{"compound": "clean Si(001)-(2×1) under −3.0% biaxial strain", "system": "reaction SiH2Cl2(g) → SiH2Cl* + Cl* (dissociative adsorption; the two halves go to the two atoms of one dimer) at whichever two nearby dimer atoms give the lowest path (bare Si and bare Si), 2.22 nm² surface cell", "method": "r2SCAN+rVV10", "zero-point correction to the activation barrier (from the adsorbed state) [eV]": -0.01, "zero-point correction to the transition-state energy (relative to the separated reactants) [eV]": 0.00, "zero-point correction to the adsorption energy before reaction [eV]": 0.02, "zero-point correction to the reaction energy (from the separated reactants to the product) [eV]": 0.02}
{"compound": "SiO₂(101) surface in the α-cristobalite phase with a silanol number of 4.9 OH/nm² (single silanols)", "system": "etch step (*O)SnF3 + HCl(g) → *OH + SnClF3(g) (HCl breaking the last Sn-O back bond; once the site has reacted with 2 HF; Sn in place of the reacting Si atom; the site also has a dative bond to *OH), 1.63 nm² surface cell", "method": "r2SCAN+rVV10", "remark": "the saddle covers only part of the step", "zero-point correction to the activation barrier (from the adsorbed state) [eV]": -0.04, "zero-point correction to the transition-state energy (relative to the separated reactants) [eV]": 0.01}